DFT results

## the transition state of the gas-phase oxidative addition Ru(Me-amd)2(CO) + Si2H6 → Ru(Me-amd)2(SiH3)2(CO), singlet path; Me-amd: N,N'-dimethylacetamidinate
ωB97X-D3(BJ) results
length of the Si-Si bond being cleaved: 2.35 Å
MBO(Si–Si) for the bond being broken: 0.90
TS Ru-Si distance (shorter forming bond): 2.96 Å
Ru-Si Mayer bond order of the shorter forming bond: 0.11
r(Ru–Si) of the longer forming bond: 3.12 Å
Mayer bond order of the longer forming Ru–Si bond: 0.07

## intermediate in the aqueous oxidation of the Si-Si bond of SiF3-SiH2PH2 (a cluster model of phosphorus-doped silicon) by HO2⁻, 3 further explicit waters, etchant at 1 mol/L, multistep oxidation; at this point: adduct
B3LYP-D4/C-PCM results
Si–Si_LG distance (LG: leaving group): 2.358 Å
interatomic distance between Si and O in the new bond: 1.772 Å
angle between the newly bound group and the leaving group at the reaction center: 85 °

## first transition state in the aqueous cleavage of the Si-Si bond of Si(SiH3)2F-SiH3 (a cluster model of silicon) by HF with H3O⁺, 3 further explicit waters, etchant at 1 mol/L, its parts already together, associative path; at this point: Si-F forms and 2 H transfers
B3LYP-D4/C-PCM results
Si–Si_LG distance (LG: leaving group): 2.345 Å
magnitude of the imaginary vibrational frequency: 145 cm-1
internuclear distance of the nascent Si–F bond: 2.210 Å
angle of the bond being formed to the leaving-group bond: 81 °

## intermediate in the aqueous cleavage of the Si-Si bond of Si(OH)3-SiH2BH3⁻ (a cluster model of boron-doped silicon) by HF2⁻, 3 further explicit waters, etchant at 1 mol/L, associative path; at this point: adduct
B3LYP-D4/C-PCM results
remark: continuum solvation is poor at so high a charge
Si–Si_LG distance (LG: leaving group): 2.354 Å
interatomic distance between Si and F in the new bond: 1.824 Å
angle between the newly bound group and the leaving group at the reaction center: 91 °

## first transition state of aqueous hydrolytic scission of the Si-Si bond in Si(SiH3)(OH)2-SiH3, a silicon cluster model, 2 further explicit waters, in pure water, direct path with no adduct; at this point: Si-O forms and Si-Si breaks
B3LYP-D4/C-PCM results
Si–Si_LG distance (LG: leaving group): 3.541 Å
magnitude of the imaginary vibrational frequency: 56 cm-1
internuclear distance of the nascent Si–O bond: 1.709 Å
angle of the bond being formed to the leaving-group bond: 168 °

## the second intermediate in the aqueous oxidation of the Si-Si bond of Si(OH)3-SiH2OH (a cluster model of silicon) by H2O2, 3 further explicit waters, etchant at 1 mol/L, multistep oxidation; at this point: adduct
B3LYP-D4/C-PCM results
Si–Si_LG distance (LG: leaving group): 2.363 Å